## V2MnCo9 [P4/mmm], Fe substituting for Co (site 1 of 4), 11.1% Fe
DFT-PBEsol results
remark: doubtful
unit-cell edge length a: 3.464 Å
lattice parameter c: 10.36 Å
average bond length at the dopant site (12 nearest neighbors): 2.430 Å
volume change per atom: 0.389 %

## Lu₂CCl₂ [C2/m, monoclinic]
rev-vdW-DF2 results
unit-cell edge length a: 6.202 Å
lattice parameter b: 3.581 Å
lattice parameter c: 9.282 Å
ρ: 7.154 g/cm3
mean nearest-neighbor separation: 2.540 Å
mean bond length at the C site for 6-fold coordination: 2.438 Å

## Ba2NiSi3 [P-62m], Ga substituting for Si (site 1 of 2), 1 in 18
DFT (r2SCAN) results
unit-cell edge length a: 11.46 Å
lattice parameter c: 3.897 Å
average bond length at the dopant site (4 nearest neighbors): 2.531 Å
volume change per atom: 0.561 %

## BaGaTaO5 [C2/c]
DFT (r2SCAN) results
unit-cell edge length a: 7.081 Å
lattice parameter b: 9.458 Å
lattice parameter c: 7.555 Å

## MgTiIrPt [I4̄m2, tetragonal]
DFT (r2SCAN) results
unit-cell edge length a: 4.164 Å
lattice parameter c: 6.924 Å

## Zr2Ti4NbN7 [R-3m], Sn substituting for Ti (site 2 of 2), 25% Sn
DFT (r2SCAN) results
unit-cell edge length a: 3.118 Å
lattice parameter c: 58.90 Å
average bond length at the dopant site (6 nearest neighbors): 3.013 Å
volume change per atom: 13.53 %

## Li2PdTeO6 [R3]
hybrid DFT (HSE06) results
unit-cell edge length a: 5.103 Å
lattice parameter c: 14.45 Å

## ordered AlP₀.₂₅As₀.₅Sb₀.₂₅ [Amm2, orthorhombic], As-site N, 1 in 12
DFT (r2SCAN) results
unit-cell edge length a: 4.022 Å
lattice parameter b: 8.060 Å
lattice parameter c: 11.39 Å
average bond length at the dopant site (4 nearest neighbors): 2.020 Å
volume change per atom: -3.080 %